Calculated properties

r2SCAN-L predicts that an Al_Pt^{0} center in Y4PtAl3 (space group Pmm2) (32-atom simulation cell, with respect to the elemental phases) (remark: doubtful: it includes the strain energy of another functional's geometry) has a ΔE_f of 1.7 eV.

MACE-MPA-0 (machine-learned potential) predicts that LaPd4Sn6 (space group I-42m) has a formation energy from the elements of -0.5 eV per atom.

DFT-HSE06 predicts that CaHfN2 (space group R-3m) has a theoretical bandgap energy of 1.5 eV.

HISS predicts that a Sb_Os center in 3C-BaOsO3 (substituted fraction x = 1/7) has a M_tot per cell of 13 μ_B and a highest spin magnetic moment among all atomic sites of 1.281 μ_B.